HfZrNbN₃ in P3m1 (+0.5% biaxial strain in the (0001) plane) was studied in PET-OMat-S (machine-learned potential), where its elastic strain energy equals 0.621 meV per atom and its average in-plane stress (σ_xx + σ_yy)/2 (tensile > 0) equals 1.745 GPa.

Li₂AgCd in F4̄3m was studied in GGA-PBEsol, where its D_calc equals 5.762 g/cm3, its nearest-neighbor distance averaged over all atoms equals 2.798 angstrom, its a equals 6.463 angstrom and its mean distance between the cadmium site and the 8 closest atoms equals 2.798 angstrom.